DFT results

Formula; Symmetry; Functional; Result
Sr2IrO5; No. 62; DFT-r2SCAN; sizes of spin moments (with spin-orbit coupling, Ir) 0.97 μB
Sc12Cu6Ag; No. 204; DFT-r2SCAN; "nearest neighbours (Cu–Cu) 2.38 Å; nearest neighbours (Sc–Cu) 2.53 Å; nearest neighbours (Sc–Ag) 3.13 Å"